Simulation summary

At the r2SCAN level, Tl4NpO5 in I4/m shows a Np-projected spin moment magnitude from a calculation with spin-orbit coupling of 0.93 Bohr magnetons.
According to r2SCAN, IrSrSiO$_6$ in #149 has an Ir-projected spin moment magnitude from a calculation with spin-orbit coupling of 0.99 Bohr magnetons and an O-projected spin moment magnitude from a calculation with spin-orbit coupling of 0.16 Bohr magnetons.
At the r2SCAN level, CaRhTeO6 in P-31c shows a Rh-projected spin moment magnitude from a calculation with spin-orbit coupling of 0.50 Bohr magnetons and a total spin magnetic moment with spin-orbit coupling of 0.99 μB per formula unit.
At the r2SCAN+rVV10 level, UAc$_2$Rb$_3$Te$_6$ in #12 shows a U-projected spin moment magnitude from a calculation with spin-orbit coupling of 2.69 Bohr magnetons and a total spin magnetic moment with spin-orbit coupling of 2.89 μB per formula unit.